amorphous In-Ga oxide (In:Ga = 1:5), Ga atom (bonded to 4 O and 1 H; to 5 O without the defect; 2.02 Å from the defect) at an O vacancy holding two H (charge +2; as one H on metal and a hydroxyl; the missing O was bonded to 3 Ga; nearest metals Ga at 1.8 Å, Ga at 2.1 Å, Ga at 2.1 Å, Ga at 3.1 Å and Ga at 3.6 Å) by r²SCAN (remark: such values missed their lab check; a learned potential made the glass) => ⁷¹Ga quadrupole coupling constant (C_Q) -28.6 MHz, EFG asymmetry parameter η 0.47